| formula | space group | case | functional | remark | specific surface energy [J/m2] |
|---|---|---|---|---|---|
| (312)-oriented tetragonal Ti2GeH surface | I4/mcm | - | r²SCAN | - | 1.9 |
| (112)-oriented tetragonal Ca2Ga2SiO6(OH)2 surface | I-42m | - | r2SCAN+rVV10 | - | 1.4 |
| (101)-oriented orthorhombic ScCoSi surface | Pnma | - | r2SCAN+rVV10 | - | 1.8 |
| (01-12)-oriented alpha-germanium monotelluride surface | R3m | - | r2SCAN+D4 | - | 0.3 |
| KCdScTe3 | Cmcm | (041) surface | r2SCAN+rVV10 | - | 0.4 |
| (010)-oriented triclinic Bi4O7 surface | P-1 | - | r2SCAN+rVV10 | - | 0.8 |
| Cu2CdSiTeSe3 | Cm | (11-2) surface | r²SCAN | - | 0.4 |
| (131)-oriented orthorhombic YPb2 surface | Cmcm | - | r²SCAN | - | 0.7 |
| (0001)-oriented rhombohedral BiInSe3 surface | R3m | - | r2SCAN+rVV10 | - | 0.2 |
| monoclinic lanthanum cobalt manganese oxide (La2CoMnO6) | C2/m | (111) slab | r²SCAN | - | 1.4 |
| (120)-oriented orthorhombic AsHS2 surface | Pna21 | - | r²SCAN | - | 0.1 |
| (101)-oriented monoclinic Ir2BrCl5 surface | Cm | - | r²SCAN | may be polar | 0.4 |
| Sr2Pd3In | R-3m | (0001) surface | r²SCAN | - | 0.9 |
| (01-12)-oriented rhombohedral Mn6Co6Ga3Ge surface | R-3m | - | r²SCAN | - | 1.9 |
| hexagonal scandium monotelluride (ScTe) | P63/mmc | (10-11) slab | r²SCAN | - | 0.7 |
| (110)-oriented filled skutterudite LaFe4As12 surface | - | - | r²SCAN | - | 1.2 |
| (11-21)-oriented hexagonal Hf6NiTe2 surface | P-62m | NSP calculation | r²SCAN | - | 1.6 |
| (110)-oriented tetragonal CuZn2GaS4 surface | I-42m | - | r²SCAN | - | 0.6 |
| (21-30)-oriented hexagonal LuCo3Be2 surface | P6/mmm | - | r²SCAN | - | 2.4 |
| In3SnO6 | R-3 | (0001) surface | r²SCAN | - | 0.5 |
| (21-31)-oriented rhombohedral Pr6IrO12 surface | R-3 | - | r²SCAN | - | 0.9 |
| (310)-oriented tetragonal Sc4TiN5 surface | I4/m | - | r²SCAN | - | 1.4 |
| (211)-oriented cubic Sm3Au3Bi4 surface | I-43d | - | r²SCAN | may be polar | 0.8 |
| La4Cu | I4/m | (210) surface | PBEsol | - | 0.9 |
| (21-30)-oriented WC-type vanadium mononitride surface | - | - | r²SCAN | - | 3.6 |
| (40-1)-oriented monoclinic Li2ZnF4 surface | C2/m | - | r²SCAN | - | 0.4 |
| hexagonal Cs2I3O8(IO3) | P63 | (11-22) slab | r²SCAN | - | 0.3 |
| (221)-oriented cubic MnCd surface | Pm-3m | - | r²SCAN | perhaps lowered by a distortion | 1.1 |
| (01-18)-oriented rhombohedral GaAlSb2 surface | R3m | - | r²SCAN | - | 0.6 |
| (110)-oriented orthorhombic La2Pd2Al surface | Immm | - | r²SCAN | - | 1.0 |
| (100)-oriented zircon-type thulium orthovanadate surface | - | - | r²SCAN | - | 0.7 |
| Sr4Al6O12Se | I-43m | (310) surface | r2SCAN+rVV10 | may be polar | 1.5 |